Relaxed structures from a DFT study of a C vacancy near the interface of SiO2 on 4H-SiC(11-20)

They can include metastable forms and reference structures, such as a clean host or a free molecule. Learned potentials proposed many of the starting structures, and made any amorphous part.

A periodic cell (C159H8O114Si212, charge +1, net moment 1 μB), relaxed in HSE06:
493
Lattice="10.6618 10.0772 0 -10.6618 10.0772 0 0.455 0.5969 26.1351" pbc="T T T"
C -2.562 12.192 0.547
C 8.099 12.187 0.544
C -4.253 9.523 0.642
C 6.416 9.516 0.63
Si -7.86 10.226 0.633
Si 2.798 10.229 0.631
C -7.833 12.15 0.594
C 2.83 12.151 0.587
Si 4.57 5.189 0.74
C -6.115 7.075 0.668
C 4.553 7.076 0.679
Si -4.323 7.621 0.68
Si 6.345 7.618 0.681
Si -2.551 10.289 0.742
Si 8.116 10.285 0.734
Si 4.57 15.264 0.735
Si 1.025 2.632 0.783
C 0.933 4.528 0.79
C -4.328 4.593 0.836
Si -0.742 5.349 0.8
C -0.612 7.218 0.759
C -9.581 9.511 0.765
C 1.076 9.511 0.756
Si 1.026 12.71 0.772
Si -4.334 12.805 0.788
Si 6.328 12.801 0.784
C 0.935 14.606 0.79
C -4.327 14.674 0.84
Si -0.739 15.428 0.803
C -0.611 17.297 0.756
Si 1.175 7.668 0.896
Si 1.175 17.745 0.906
Si -1.642 2.724 2.146
Si -1.641 12.805 2.148
Si 0.128 0.168 2.235
C -3.392 7.106 2.234
C 7.275 7.105 2.237
Si -1.617 7.769 2.245
C -6.988 9.613 2.207
C 3.672 9.614 2.203
C -1.647 9.656 2.247
C 9.017 9.655 2.244
Si -5.214 10.222 2.182
Si 0.125 10.246 2.228
Si 5.448 10.221 2.171
Si -6.964 12.74 2.193
Si 3.698 12.741 2.189
Si -1.613 17.846 2.248
C 0.119 2.051 2.273
C 3.684 4.547 2.253
C -1.637 4.615 2.279
Si -3.413 5.222 2.321
Si 1.912 5.158 2.292
Si -6.944 7.709 2.258
Si 3.72 7.711 2.259
C -5.201 12.11 2.272
C 0.121 12.13 2.266
C 5.46 12.109 2.269
C 3.684 14.624 2.252
C -1.633 14.695 2.284
Si 1.912 15.235 2.298
Si -3.409 15.299 2.324
C 1.986 7.028 2.375
C 1.985 17.104 2.386
C -4.305 9.613 3.739
C 6.358 9.612 3.733
Si 2.799 10.242 3.749
C -7.869 12.131 3.745
C 2.793 12.133 3.743
C -2.527 12.163 3.73
C 8.132 12.16 3.727
Si 1.012 2.675 3.797
C -4.314 4.568 3.822
C 1.015 4.556 3.818
Si -0.751 5.209 3.809
Si 4.58 5.196 3.786
C -6.05 7.095 3.782
C -0.746 7.111 3.788
C 4.617 7.095 3.78
Si -4.284 7.729 3.773
Si 1.035 7.717 3.817
Si 6.383 7.728 3.774
C -9.633 9.604 3.773
C 1.027 9.607 3.765
Si -7.862 10.24 3.754
Si -2.536 10.271 3.77
Si 8.128 10.268 3.767
Si -4.31 12.756 3.791
Si 1.013 12.754 3.796
Si 6.351 12.755 3.787
C -4.311 14.646 3.825
C 1.018 14.635 3.827
Si -0.748 15.288 3.816
Si 4.578 15.273 3.787
C -0.743 17.188 3.796
Si 1.037 17.792 3.833
Si 0.134 0.162 5.311
C 0.127 2.051 5.325
Si -1.645 2.688 5.291
C -1.645 4.575 5.33
C 3.689 4.568 5.316
Si -3.419 5.204 5.337
Si 1.915 5.199 5.327
C -3.409 7.1 5.314
C 1.926 7.094 5.331
C 7.258 7.101 5.32
Si -6.962 7.719 5.311
Si -1.64 7.731 5.314
Si 3.702 7.72 5.302
C -6.972 9.608 5.297
C -1.648 9.622 5.306
C 3.69 9.609 5.292
C 9.015 9.62 5.307
Si -5.198 10.241 5.291
Si 0.132 10.244 5.304
Si 5.465 10.24 5.284
C -5.197 12.133 5.322
C 0.129 12.134 5.328
C 5.463 12.132 5.319
Si -6.976 12.755 5.29
Si -1.643 12.768 5.295
Si 3.686 12.758 5.29
C 3.688 14.646 5.322
C -1.64 14.655 5.34
Si -3.415 15.282 5.341
Si 1.915 15.277 5.342
Si -1.635 17.807 5.325
C 1.924 17.171 5.357
Si 4.584 5.2 6.845
C -6.078 7.096 6.846
C -0.746 7.102 6.845
C 4.591 7.095 6.834
Si -4.305 7.724 6.842
Si 1.029 7.725 6.837
Si 6.362 7.723 6.846
C -4.308 9.612 6.836
C 1.022 9.615 6.843
C 6.354 9.612 6.831
Si -7.861 10.238 6.837
Si -2.534 10.248 6.841
Si 2.799 10.243 6.827
Si 8.129 10.246 6.84
C -7.865 12.131 6.83
C -2.533 12.141 6.841
C 2.797 12.137 6.833
C 8.125 12.139 6.837
Si 1.019 2.678 6.852
C -4.309 4.572 6.867
C 1.022 4.566 6.853
Si -0.75 5.205 6.85
C -9.638 9.609 6.853
Si -4.31 12.76 6.855
Si 1.02 12.763 6.859
Si 6.351 12.761 6.85
C -4.304 14.649 6.87
C 1.026 14.65 6.876
Si -0.748 15.285 6.866
Si 4.58 15.28 6.853
C -0.746 17.18 6.867
Si 1.03 17.799 6.875
C 1.923 7.096 8.346
C 0.125 2.054 8.391
Si -1.646 2.685 8.377
C -1.64 4.572 8.381
C 3.693 4.566 8.375
Si -3.412 5.207 8.388
Si 1.919 5.199 8.368
C -3.411 7.1 8.375
C 7.25 7.1 8.393
Si -6.965 7.719 8.38
Si -1.642 7.727 8.37
Si 3.694 7.718 8.352
C -6.971 9.605 8.378
C -1.642 9.616 8.379
C 3.689 9.609 8.367
C 9.014 9.615 8.384
Si -5.194 10.239 8.379
Si 5.464 10.245 8.365
Si 0.129 10.253 8.376
C -5.197 12.134 8.394
C 0.131 12.144 8.403
C 5.462 12.139 8.391
Si -6.977 12.752 8.364
Si -1.644 12.766 8.383
Si 3.686 12.763 8.367
C -1.637 14.653 8.397
C 3.693 14.65 8.394
Si -3.411 15.282 8.396
Si 1.916 15.283 8.406
C 1.914 17.177 8.414
Si -1.642 17.804 8.395
Si 0.13 20.318 8.385
Si 1.017 7.728 9.845
Si 1.015 2.673 9.923
C -4.291 4.578 9.935
C 1.029 4.558 9.895
Si -0.739 5.203 9.897
Si 4.592 5.188 9.903
C -6.057 7.094 9.903
C -0.741 7.1 9.892
C 4.594 7.086 9.878
Si -4.277 7.724 9.914
Si 6.351 7.723 9.917
C -9.652 9.613 9.931
C -4.297 9.612 9.921
C 1.02 9.622 9.914
C 6.348 9.615 9.907
Si -7.867 10.23 9.912
Si -2.52 10.244 9.919
Si 2.792 10.244 9.889
Si 8.123 10.248 9.913
C -7.873 12.119 9.889
C -2.53 12.139 9.926
C 2.794 12.136 9.901
C 8.125 12.142 9.925
Si -4.308 12.757 9.932
Si 1.018 12.77 9.942
Si 6.354 12.769 9.924
C -4.295 14.646 9.932
C 1.028 14.656 9.948
Si -0.752 15.287 9.928
Si 4.594 15.282 9.923
Si 1.015 17.803 9.943
C -0.774 17.182 9.951
C 1.915 7.085 11.304
C 3.702 4.534 11.424
C -1.604 4.583 11.447
Si 1.941 5.188 11.395
C -3.34 7.105 11.444
Si -6.95 7.709 11.426
Si 3.664 7.684 11.366
C 3.688 9.59 11.432
Si 5.448 10.258 11.419
Si -6.983 12.734 11.411
Si 3.685 12.768 11.419
C 0.116 2.068 11.487
Si -1.647 2.693 11.459
Si -3.38 5.211 11.457
C 7.166 7.109 11.511
Si -1.559 7.733 11.453
C -6.968 9.594 11.451
C -1.616 9.62 11.463
C 8.989 9.622 11.461
Si -5.198 10.244 11.455
Si 0.153 10.258 11.467
C -5.204 12.136 11.475
C 5.456 12.148 11.47
C 0.125 12.158 11.51
Si -1.654 12.772 11.461
C 3.704 14.643 11.464
C -1.636 14.664 11.461
Si -3.424 15.285 11.471
Si 1.932 15.294 11.476
C 1.927 17.184 11.467
Si -1.672 17.812 11.492
Si 0.117 20.326 11.466
Si -0.653 5.237 12.941
C -5.99 7.04 12.892
Si -4.249 7.739 12.945
Si 1.227 7.73 12.887
Si 2.804 10.256 12.912
C -7.907 12.085 12.89
C 2.758 12.108 12.912
Si 1.045 2.708 13.011
C -4.257 4.582 13.019
C 1.127 4.599 12.975
Si 4.574 5.116 12.984
C 4.29 6.991 12.992
C -0.592 7.121 13.004
Si 6.187 7.738 13.04
C -4.318 9.625 12.985
C 1.09 9.606 13.028
C 6.275 9.637 12.974
Si -7.886 10.214 12.978
Si -2.537 10.234 12.994
Si 8.082 10.233 12.989
C -2.565 12.131 12.993
C 8.096 12.138 13.017
Si -4.325 12.759 13.031
Si 1.022 12.819 13.048
Si 6.347 12.786 13.016
C -4.293 14.659 13.019
C 1.081 14.711 13.049
Si 4.617 15.247 12.999
Si -0.727 15.316 12.976
C -0.737 17.199 13.021
Si 1.063 17.825 13.014
C 0.998 19.697 13.003
C 2.835 7.079 13.885
O 3.809 9.668 14.336
Si -1.631 2.774 14.447
Si 2.183 5.33 14.393
Si -6.782 7.684 14.392
Si -7.063 12.601 14.419
Si 3.563 12.716 14.43
Si -1.683 12.827 14.44
C -1.55 4.658 14.468
Si -3.323 5.319 14.49
C -3.353 7.175 14.484
C 7.178 7.199 14.533
Si -1.587 7.728 14.501
C -6.927 9.523 14.48
C -1.589 9.575 14.473
C 8.981 9.578 14.476
Si 10.707 10.232 14.502
Si 0.111 10.26 14.513
Si 5.468 10.294 14.492
C 5.337 12.147 14.533
C -1.655 14.71 14.484
Si -3.415 15.401 14.512
C 2.087 17.299 14.527
Si -1.686 17.796 14.534
C 0.105 2.062 14.554
C 3.777 4.395 14.556
Si -5.185 10.206 14.57
C -5.266 12.09 14.559
C 0.074 12.158 14.566
C 3.73 14.595 14.585
Si 1.987 15.428 14.596
Si 3.379 8.147 15.238
H -2.089 9.939 15.378
H 8.506 9.977 15.381
O 1.115 5.479 15.607
H -7.738 12.075 15.619
H 2.885 12.171 15.626
O -5.864 7.262 15.713
O -4.197 5.005 15.838
Si -0.504 5.448 15.841
O -7.578 9.475 15.791
O -4.427 9.461 15.823
O 6.117 9.569 15.785
O 5.482 12.771 15.833
O 0.939 15.182 15.813
O 0.578 19.562 15.849
O 0.462 2.556 15.89
O -0.955 7.013 15.854
O 0.755 9.752 15.912
O 0.363 12.562 15.947
O -5.132 12.741 15.85
O -4.278 15.119 15.871
Si -0.669 15.413 15.915
O -1.023 17.014 15.859
O 4.699 7.521 15.95
Si -4.329 7.82 15.967
Si 6.287 7.923 16.012
O -2.171 12.412 15.965
O 8.579 12.52 16.006
Si -5.672 14.303 15.982
Si 5.014 14.372 15.976
Si 1.799 18.501 15.956
Si 1.898 8.997 16.768
Si -0.801 2.922 16.913
Si -0.939 12.894 16.933
O -0.773 4.542 17.163
O -1.055 14.509 17.214
O 1.658 17.714 17.345
O 4.311 4.563 17.394
O -3.704 7.489 17.429
O 6.991 7.622 17.428
O 4.372 14.672 17.409
O 1.321 7.694 17.589
O -0.791 2.205 18.323
O -0.899 12.148 18.331
Si -3.511 8.117 18.927
Si 1.689 17.905 18.948
Si 7.137 8.189 18.955
O -2.08 8.89 19.003
O 8.542 8.993 19.025
Si -6.194 14.392 18.978
Si 4.521 14.363 18.982
O -4.835 9.025 19.137
Si 1.572 7.819 19.19
O -7.406 8.084 19.247
O 5.754 9.01 19.16
O 3.176 8.048 19.325
O -6.693 12.92 19.316
O 3.99 12.887 19.278
O 0.574 19.022 19.317
O 6.075 14.441 19.377
O -4.646 14.521 19.388
O 0.581 9.026 19.61
O -6.909 10.467 19.642
O 3.68 10.443 19.661
O 3.59 5.362 19.807
O 3.671 15.402 19.846
O 1.351 16.586 19.829
Si -1.275 2.209 19.864
Si -6.27 9.034 19.871
Si 4.326 9.017 19.914
Si -1.376 12.256 19.875
O 7.828 12.632 20
O -2.922 12.666 19.971
Si -0.849 19.365 20.008
O 1.269 6.509 20.078
O 7.22 7.122 20.147
Si -0.939 9.279 20.105
O -3.474 7.085 20.16
O 1.708 1.973 20.295
Si -7.359 11.837 20.277
Si 3.285 11.848 20.266
O 1.698 12.109 20.263
O 9.71 10.829 20.423
O -1.141 10.812 20.51
Si -3.818 13.838 20.601
Si 6.892 13.787 20.611
O -0.517 13.318 20.724
O -0.459 3.261 20.77
Si 2.42 15.81 20.777
Si 2.43 5.693 20.876
O -2.936 4.875 21.331
Si 0.962 13.092 21.314
O -2.926 14.972 21.302
Si 1.004 2.96 21.363
O -6.072 8.655 21.426
O 1.703 14.519 21.404
O -0.932 18.583 21.406
O 1.799 4.356 21.485
O -1.073 8.457 21.464
O 4.549 8.654 21.464
Si -3.516 6.349 21.6
Si -3.458 16.459 21.585
O 5.881 13.233 21.713
O -4.816 13.301 21.725
O -6.938 11.896 21.829
O 3.718 11.905 21.815
O 2.994 16.711 21.996
O -5.044 6.347 22.145
O 3.066 6.559 22.085
O 5.693 6.393 22.166
Si -6.276 7.37 22.385
Si 4.428 7.362 22.428
Si -5.648 12.322 22.679
Si 5.018 12.288 22.673
O -2.504 17.097 22.715
O 1 2.269 22.833
O -2.615 6.983 22.781
O 0.992 12.408 22.787
Si -1.661 18.465 22.833
Si -1.758 8.342 22.903
O -4.779 11.032 23.039
O 5.875 10.988 23.036
O -2.753 9.552 23.237
O 7.975 9.58 23.167
O -6.278 7.876 23.915
O 4.435 7.878 23.948
O -0.575 8.264 24.008
Si 7.178 10.739 23.959
Si -3.502 10.762 23.984
O -2.585 12.1 23.97
O 8.062 12.098 23.963
O 4.565 13.032 24.021
O -6.105 13.051 24.031
O -0.52 18.377 23.98
O -0.625 3.754 24.081
O -0.624 13.85 24.082
Si 0.851 3.114 24.2
Si 0.857 13.215 24.178
O 2.214 4.003 24.375
O 2.229 14.09 24.357
O -3.07 4.551 24.469
O -3.067 14.636 24.467
Si -2.023 3.294 24.777
Si -2.017 13.38 24.781
Si 3.64 3.675 25.14
Si 3.649 13.746 25.128
Si -6.709 8.339 25.39
Si 3.966 8.345 25.407
Si -0.371 8.975 25.436
O -4.202 10.512 25.446
O 6.477 10.468 25.42
Si -0.357 19.058 25.428
Si -2.893 5.785 25.531
O -3.214 7.406 25.495
O 7.448 7.406 25.49
O 0.961 9.943 25.55
O -6.797 9.975 25.497
O 3.871 9.98 25.499
Si -2.892 15.865 25.536
O 4.305 5.103 25.562
O -1.517 10.112 25.562
O 9.149 10.108 25.552
O 0.768 12.524 25.644
O 4.315 15.172 25.555
O 0.969 20.029 25.56
O 0.756 2.439 25.669
O -1.285 5.642 25.702
O 2.476 7.74 25.717
O -1.285 15.721 25.709
O 2.468 17.813 25.724
H -4.655 12.979 25.756
H 6.01 12.962 25.755
H 1.909 5.523 26.052
H 1.915 15.604 26.056

A periodic cell (C159H8O114Si212), relaxed in HSE06:
493
Lattice="10.6618 10.0772 0 -10.6618 10.0772 0 0.455 0.5969 26.1351" pbc="T T T"
C -2.55 12.19 0.542
C 8.102 12.188 0.544
C -4.238 9.517 0.61
C 6.407 9.516 0.625
Si -7.863 10.227 0.626
Si 2.807 10.218 0.624
C 2.844 12.149 0.584
C -7.831 12.151 0.589
Si 4.577 5.183 0.741
C -6.108 7.081 0.674
C 4.547 7.069 0.67
C -0.615 7.219 0.748
Si -4.315 7.619 0.675
Si 6.338 7.617 0.676
Si -2.538 10.285 0.724
Si 8.109 10.285 0.731
Si 1.028 2.633 0.77
C 0.934 4.529 0.796
C -4.327 4.594 0.841
Si -0.74 5.35 0.803
C -9.586 9.511 0.751
C 1.083 9.51 0.76
Si 1.035 12.706 0.766
Si -4.325 12.798 0.78
Si 6.332 12.801 0.794
C 0.938 14.603 0.789
C -4.322 14.667 0.839
Si 4.572 15.275 0.752
Si -0.737 15.426 0.804
C -0.612 17.296 0.75
Si 1.172 7.666 0.905
Si 1.175 17.745 0.895
Si -1.642 2.724 2.146
Si -1.636 12.802 2.147
Si 0.123 0.166 2.227
C -3.392 7.105 2.235
C 7.269 7.104 2.235
Si -1.616 7.769 2.241
C -6.99 9.615 2.201
C 3.673 9.61 2.204
C -1.646 9.655 2.239
C 9.01 9.654 2.243
Si -5.213 10.222 2.16
Si 0.128 10.245 2.23
Si 5.447 10.219 2.175
Si -6.963 12.739 2.19
Si 3.7 12.739 2.193
Si -1.617 17.845 2.244
C 0.119 2.05 2.261
C 3.684 4.546 2.254
C -1.637 4.616 2.282
Si -3.413 5.221 2.326
Si 1.911 5.157 2.3
Si -6.944 7.712 2.258
Si 3.718 7.707 2.257
C -5.199 12.109 2.265
C 0.126 12.129 2.263
C 5.462 12.108 2.277
C 3.684 14.625 2.262
C -1.632 14.693 2.285
Si 1.912 15.234 2.299
Si -3.41 15.297 2.324
C 1.982 7.027 2.386
C 1.982 17.106 2.381
C -4.308 9.613 3.728
C 6.354 9.611 3.738
C -7.871 12.132 3.743
C 2.792 12.131 3.746
C -2.528 12.162 3.727
C 8.131 12.16 3.729
Si 1.009 2.674 3.793
C -4.317 4.568 3.827
C 1.013 4.555 3.825
Si -0.754 5.209 3.814
Si 4.577 5.194 3.791
C -6.053 7.096 3.785
C -0.748 7.111 3.79
C 4.61 7.094 3.785
Si -4.286 7.728 3.772
Si 1.033 7.715 3.83
Si 6.378 7.727 3.776
C -9.638 9.605 3.768
C 1.025 9.605 3.771
Si -7.865 10.24 3.751
Si 2.798 10.239 3.753
Si -2.537 10.269 3.764
Si 8.123 10.267 3.77
Si -4.312 12.754 3.787
Si 1.011 12.753 3.797
Si 6.348 12.754 3.795
C -4.314 14.645 3.825
C 1.015 14.634 3.828
Si -0.752 15.287 3.819
Si 4.574 15.272 3.797
C -0.749 17.188 3.795
Si 1.033 17.792 3.83
Si 0.127 0.162 5.311
C 0.122 2.052 5.323
Si -1.651 2.687 5.296
C -1.649 4.575 5.336
C 3.684 4.569 5.324
Si -3.425 5.203 5.345
Si 1.91 5.198 5.34
C -3.413 7.1 5.318
C 7.25 7.1 5.322
Si -6.968 7.719 5.314
Si -1.643 7.73 5.318
Si 3.697 7.719 5.314
C -6.978 9.608 5.296
C -1.653 9.621 5.305
C 3.684 9.608 5.3
C 9.008 9.62 5.311
Si -5.203 10.24 5.286
Si 0.128 10.242 5.31
Si 5.459 10.239 5.294
C -5.202 12.132 5.319
C 0.124 12.132 5.328
C 5.458 12.131 5.325
Si -6.981 12.755 5.293
Si -1.648 12.767 5.296
Si 3.68 12.755 5.298
C 3.682 14.645 5.329
C -1.647 14.654 5.341
Si -3.422 15.281 5.345
Si 1.909 15.276 5.347
Si -1.642 17.806 5.326
C 1.92 7.093 5.353
C 1.917 17.171 5.356
C -6.084 7.096 6.85
Si -4.31 7.723 6.847
C -4.317 9.612 6.835
C 6.343 9.611 6.843
Si -7.87 10.239 6.838
Si -2.542 10.247 6.842
Si 2.792 10.241 6.841
Si 8.119 10.244 6.849
C -7.874 12.134 6.832
C -2.541 12.14 6.84
C 2.788 12.134 6.839
C 8.116 12.138 6.842
Si 1.01 2.679 6.855
C -4.318 4.571 6.874
C 1.015 4.568 6.868
Si -0.759 5.204 6.859
Si 4.575 5.201 6.858
C -0.753 7.101 6.854
C 4.581 7.096 6.851
Si 1.023 7.724 6.866
Si 6.354 7.724 6.854
C -9.648 9.61 6.854
C 1.014 9.612 6.851
Si -4.318 12.759 6.856
Si 1.012 12.76 6.864
Si 6.34 12.758 6.862
C -4.314 14.649 6.874
C 1.016 14.648 6.879
Si -0.758 15.284 6.87
Si 4.57 15.278 6.863
C -0.755 17.18 6.866
Si 1.022 17.799 6.876
C 0.113 2.057 8.392
Si -1.662 2.682 8.386
C -1.653 4.57 8.386
C 3.683 4.569 8.393
Si -3.428 5.203 8.401
Si 1.908 5.2 8.392
C -3.419 7.098 8.384
C 1.915 7.096 8.394
C 7.24 7.101 8.395
Si -6.975 7.718 8.382
Si -1.647 7.726 8.381
Si 3.689 7.722 8.381
C -6.985 9.608 8.38
C -1.656 9.615 8.383
C 3.675 9.609 8.386
C 9.002 9.615 8.393
Si -5.209 10.24 8.378
Si 0.12 10.247 8.386
Si 5.449 10.242 8.387
Si 10.78 10.241 8.39
C -5.21 12.135 8.394
C 0.119 12.14 8.406
C 5.447 12.136 8.399
Si -6.988 12.756 8.371
Si -1.656 12.765 8.386
Si 3.671 12.758 8.381
C 3.679 14.647 8.399
C -1.649 14.653 8.401
Si -3.423 15.283 8.404
Si 1.905 15.279 8.412
C 1.909 17.175 8.409
Si -1.647 17.803 8.4
Si 0.998 2.677 9.926
C -4.317 4.571 9.94
C 1.014 4.567 9.923
Si -0.76 5.2 9.905
Si 4.577 5.201 9.927
C -6.077 7.091 9.906
C -0.748 7.097 9.91
C 4.579 7.094 9.914
Si -4.303 7.721 9.918
Si 1.019 7.728 9.908
Si 6.351 7.727 9.928
C -9.662 9.615 9.934
C -4.321 9.612 9.92
C 1.003 9.616 9.924
C 6.327 9.614 9.934
Si -7.879 10.236 9.919
Si -2.547 10.246 9.921
Si 2.78 10.241 9.926
Si 8.102 10.242 9.93
C -7.886 12.13 9.896
C -2.55 12.14 9.924
C 2.778 12.133 9.911
C 8.1 12.135 9.929
Si -4.325 12.761 9.935
Si 6.326 12.758 9.944
C -4.313 14.65 9.94
Si -0.76 15.286 9.934
Si 4.572 15.274 9.934
C -0.758 17.182 9.94
Si 1.02 17.802 9.941
Si 1.004 12.763 9.952
C 1.017 14.652 9.953
C -1.652 4.566 11.43
Si 1.921 5.192 11.442
C -3.381 7.096 11.447
C 1.918 7.09 11.436
Si -6.958 7.71 11.435
Si -1.619 7.735 11.44
Si 3.69 7.719 11.435
Si 3.656 12.749 11.45
Si -6.999 12.751 11.421
C 0.084 2.063 11.47
Si -1.686 2.678 11.467
C 3.683 4.561 11.46
Si -3.424 5.196 11.47
C 7.241 7.107 11.472
C -6.982 9.599 11.456
C -1.659 9.619 11.46
C 3.654 9.603 11.472
C 8.97 9.624 11.478
Si -5.213 10.248 11.459
Si 0.114 10.247 11.464
Si 5.419 10.247 11.476
Si 10.755 10.244 11.469
C -5.226 12.14 11.474
C 0.101 12.149 11.509
C 5.434 12.14 11.489
Si -1.671 12.767 11.463
C 3.689 14.636 11.474
C -1.649 14.658 11.465
Si -3.432 15.287 11.477
Si 1.923 15.291 11.484
C 1.923 17.184 11.469
Si -1.642 17.814 11.48
Si -0.737 5.213 12.914
C -6 7.04 12.903
Si 1.037 7.732 12.923
C -7.939 12.102 12.888
C 2.716 12.097 12.927
Si 1.002 2.687 12.983
C -4.279 4.564 13.043
C 1.045 4.585 12.981
Si 4.543 5.17 13.023
C -0.697 7.098 12.98
C 4.57 7.06 12.959
Si -4.262 7.741 12.963
Si 6.329 7.751 12.987
C -4.334 9.632 12.995
C 0.993 9.582 12.998
C 6.241 9.635 13.034
Si -7.905 10.223 12.98
Si -2.548 10.234 13.015
Si 2.744 10.206 13.032
Si 8.036 10.229 13.025
C -2.596 12.131 12.99
C 8.073 12.131 13.039
Si -4.352 12.77 13.028
Si 1.004 12.818 13.049
C -4.329 14.657 13.027
Si 4.599 15.239 13.017
Si -0.731 15.319 12.977
C -0.732 17.201 13.021
Si 1.059 17.823 13.019
C 0.984 19.698 13.003
Si 6.303 12.745 13.062
C 1.069 14.714 13.05
O 2.106 6.998 14.246
Si -6.797 7.691 14.397
Si -7.122 12.65 14.421
Si -1.708 12.836 14.428
C 0.093 2.051 14.524
Si -1.647 2.765 14.459
C -1.577 4.642 14.462
Si -3.347 5.315 14.516
C -3.357 7.179 14.513
C 7.211 7.169 14.526
Si -1.591 7.725 14.52
Si 3.742 7.706 14.459
C -6.949 9.533 14.478
C -1.589 9.573 14.51
C 8.968 9.571 14.491
Si 10.689 10.222 14.505
Si 0.115 10.279 14.52
C -5.327 12.129 14.543
C 0.03 12.174 14.543
Si 3.524 12.697 14.454
C -1.66 14.712 14.478
Si -3.413 15.39 14.499
C 2.077 17.302 14.535
Si -1.681 17.789 14.547
C 3.638 4.492 14.604
Si 1.832 5.23 14.576
C 3.507 9.493 14.611
Si -5.218 10.231 14.566
Si 5.287 10.185 14.642
C 5.297 12.098 14.578
C 3.72 14.597 14.59
Si 1.983 15.421 14.604
H -2.108 9.93 15.407
H 8.484 9.949 15.401
H -7.775 12.098 15.618
Si -0.365 5.407 15.723
O 4.65 7.234 15.748
O -5.878 7.291 15.723
H 2.826 12.238 15.667
O 0.528 2.595 15.815
O -0.795 6.986 15.783
O 6.105 9.427 15.847
O -7.595 9.491 15.79
O -4.452 9.494 15.818
O 0.939 9.86 15.82
O -5.214 12.775 15.838
O 5.495 12.781 15.84
O -4.295 15.102 15.844
O 0.936 15.181 15.821
O -4.217 5.021 15.863
O -2.227 12.43 15.944
O 0.305 12.589 15.924
Si -0.671 15.412 15.914
O -1 17.017 15.865
O 0.569 19.57 15.858
Si 6.208 7.792 15.999
Si -4.347 7.85 15.972
O 8.644 12.553 16.049
Si -5.72 14.349 15.988
Si 4.998 14.361 15.985
Si 1.788 18.506 15.963
Si 2.456 9.574 16.386
Si -0.696 2.951 16.892
Si -0.992 12.907 16.915
O -0.563 4.571 17.108
O 2.106 8.062 17.112
O -1.086 14.521 17.21
O 3.165 10.533 17.345
O 4.344 4.564 17.437
O -3.702 7.542 17.427
O 4.369 14.702 17.416
O 1.67 17.731 17.36
O 6.835 7.471 17.459
O -0.647 2.242 18.3
O -0.989 12.158 18.305
Si 1.946 7.938 18.727
Si 7.151 8.11 18.933
Si -3.478 8.188 18.912
O 8.65 8.741 18.945
O -2.018 8.899 18.96
Si -6.037 14.299 18.986
Si 4.546 14.341 18.973
Si 1.744 17.9 18.963
O -4.801 9.111 19.132
O -7.327 8.012 19.227
O 0.686 8.867 19.22
O 5.963 9.177 19.197
O 4.173 12.812 19.221
O 3.452 8.128 19.298
O -6.599 12.836 19.282
O -4.464 14.3 19.311
O 6.08 14.551 19.408
O 0.65 19.031 19.369
O 1.611 6.498 19.466
O -7.013 10.401 19.646
Si -1.261 2.201 19.795
O 7.863 12.725 19.843
O 3.88 5.282 19.909
Si -6.244 9.027 19.858
Si -0.727 9.189 19.933
Si -1.293 12.165 19.887
O 3.611 15.269 19.875
O 1.38 16.597 19.853
Si 4.546 9.08 19.974
Si -0.835 19.3 19.966
O 7.109 7.049 20.146
O -3.469 7.163 20.146
O 3.815 10.456 20.132
O 1.798 12.226 20.228
O -2.843 12.461 20.19
O 1.747 2.075 20.252
O 9.597 10.776 20.283
Si -7.343 11.819 20.258
Si 3.38 11.942 20.297
O -0.834 10.726 20.393
Si 2.526 5.792 20.617
Si -3.731 13.724 20.64
Si 6.971 13.855 20.563
O -0.474 13.278 20.706
O -0.486 3.217 20.769
Si 2.418 15.793 20.812
Si 1.028 3.093 21.279
O 1.711 4.549 21.253
O -2.836 4.949 21.26
Si 1.002 13.109 21.317
O -2.897 14.926 21.305
O -0.851 8.423 21.353
O -6.024 8.651 21.412
O -0.95 18.606 21.41
O 4.86 8.549 21.467
O 1.623 14.585 21.501
Si -3.448 6.403 21.568
Si -3.507 16.392 21.588
O -4.813 13.296 21.739
O -6.906 11.848 21.806
O 3.734 12.312 21.839
O 6.091 13.256 21.75
O 3.03 6.691 21.88
O 3.063 16.698 21.994
O 5.666 6.233 22.239
O -4.96 6.371 22.166
Si 4.451 7.302 22.386
Si -6.217 7.371 22.381
O -2.513 7.062 22.704
Si -5.63 12.287 22.674
Si 5.087 12.429 22.68
O -2.554 17.1 22.684
O 1.091 2.433 22.763
Si -1.609 8.395 22.776
O 1.006 12.386 22.78
Si -1.712 18.467 22.817
O -4.728 11.012 23.017
O 5.818 11.042 23.041
O -2.602 9.624 23.106
O 7.925 9.584 23.164
O 4.363 7.812 23.919
O -6.249 7.885 23.912
Si -3.425 10.744 23.933
Si 7.129 10.752 23.944
O -0.495 8.303 23.957
O -2.552 12.11 23.964
O 8.044 12.094 23.97
O -6.127 12.996 24.028
O -0.571 18.373 23.973
O -0.632 3.75 24.068
O 4.687 13.147 24.062
O -0.594 13.858 24.084
Si 0.874 3.179 24.172
Si 0.881 13.203 24.165
O 2.26 14.067 24.349
O 2.233 4.07 24.382
O -3.066 4.557 24.465
O -3.053 14.633 24.464
Si -2.027 3.291 24.771
Si -1.99 13.388 24.776
Si 3.651 3.672 25.131
Si 3.675 13.767 25.136
Si -6.695 8.341 25.385
Si 3.949 8.317 25.382
Si -0.35 8.976 25.409
O -4.153 10.454 25.386
O 6.456 10.471 25.418
Si -0.37 19.052 25.416
Si -2.889 5.784 25.535
O -3.211 7.402 25.489
O 7.447 7.403 25.488
O -6.784 9.979 25.496
O 3.862 9.955 25.49
O -1.505 10.105 25.542
Si -2.89 15.863 25.533
O 0.961 20.022 25.546
O 0.786 2.459 25.625
O 4.338 5.085 25.557
O 0.974 9.948 25.555
O 9.146 10.11 25.554
O 0.782 12.52 25.637
O 4.287 15.21 25.583
O -1.281 5.637 25.705
O 2.462 7.724 25.728
H -4.64 12.956 25.748
O -1.283 15.719 25.711
O 2.478 17.819 25.716
H 6.017 12.957 25.77
H 1.913 5.528 26.063
H 1.917 15.604 26.055
